Computed values

| Formula | Symmetry | Method | Remark | Magnetic moment [μB per atom] |
|---|---|---|---|---|
| TiOF | P2$_{1}$/c | r2SCAN+D4 | the magnetic order is undecided | 0.33 |
| Pd2As | P-62m | DFT-r2SCAN | - | 0.00 |
| CaRu2Si2 | I4/mmm | r2SCAN+rVV10 | - | 0.00 |
| ZnPtBa | P4/nmm | DFT-r2SCAN | - | 0.00 |
| CdAlAsSe | R3m | r2SCAN+rVV10 | - | 0.00 |
| PtSbP | Pbca | HSE06+D3 | - | 0.00 |
| RbBF$_{4}$ | Pnma | DFT-r2SCAN | - | 0.00 |
| Ba3ScTe2S3 | P63/mcm | r2SCAN+rVV10 | - | 0.00 |
| CaAu12Pb3Bi2 | Imm2 | DFT-r2SCAN | - | 0.00 |
| InZnF$_{3}$ | Pm$\bar{3}$m | DFT-r2SCAN | - | 0.00 |
| Mg$_{2}$LiF$_{5}$ | Pmn2$_{1}$ | DFT-r2SCAN | - | 0.00 |
| Lu$_{5}$Li$_{4}$Po$_{6}$Te$_{4}$ | P$\bar{3}$m1 | r2SCAN+rVV10 | - | 0.00 |